Simulation summary

compound	symmetry	case	observed	theory	remark	result
NaInSnSe4	I-4	-	-	HSE06 hybrid DFT	-	heat of formation -0.71 eV per atom
Sc2GeTe4	C2/m	-	-	AMSET without the carriers' screening of phonons (r2SCAN's bands fitted to HSE06's, with spin-orbit coupling)	-	fraction of electron scattering due to polar phonons in the pure crystal at 600 K 96 %; AMSET n-type PF_best/PF_worst at 600 K and the optimal doping for the best axis 1.2; peak n-type thermoelectric power factor S²σ at 600 K along the most favorable axis, from AMSET 23.6 μW/(cm K²); n-type electrical conductivity from AMSET at a carrier density of 10¹⁹ cm⁻³ and T = 600 K 47 S/cm; AMSET-calculated mobility at 600 K for an electron concentration of 10¹⁹ cm⁻³ 30 cm²/Vs
orthorhombic La2CoO4	-	(100) facet	-	r2SCAN meta-GGA	may be polar	γ_surf 1.69 J m⁻²
beta-Ge3N4	P63/m	-	bulk modulus 218 GPa (β)	DFT (PBEsol)	-	bulk elastic modulus 187 GPa
Sr14Nb6O29	P1	-	-	HSE06 hybrid DFT	-	clamped-ion dielectric permittivity ε(∞) 3.48; minimum optical phonon frequency at q = 0 31 cm^-1; ω_max(Γ) with LO–TO splitting 868 cm^-1
AgCdGaTe3	Cm	-	-	QSGW	-	Eg^dir (QSGW) 1.19 eV
strontium lanthanum aluminate	P2_12_12_1	-	-	HSE06 hybrid DFT	-	net magnetization 0.00 Bohr magnetons per atom
TiMo7	P4/mmm	-	-	r2SCAN meta-GGA	-	mean imaginary relative permittivity ε″ due to interband transitions in the 800–2500 nm range 39.9; mean absorption cross section per unit volume of a small sphere in water at wavelengths from 700 to 1350 nm 3.6 μm² per μm³; mean absorption cross section per unit volume of a small sphere in water at wavelengths from 400 to 700 nm 9.9 μm² per μm³